| formula | space group | case | method | surface energy γ [J/m2] |
|---|---|---|---|---|
| Nb2Ti | P2_1/m, no. 11 | (100) face | r²SCAN+rVV10 | 2.52 |